TASK run on La2PdZnO6 (R-3) finished: hole eff. mass (directional harmonic avg.) = 2.357 m₀